Simulation summary

crystal	space group	theory	result
LaFe2Pb	P63/mmc	MACE-MPA-0 (machine-learned potential)	compression modulus 55 GPa
tetragonal MnFe₂Pt₂Pd intermetallic	P4/mmm	AM05	heat of formation -0.15 eV per atom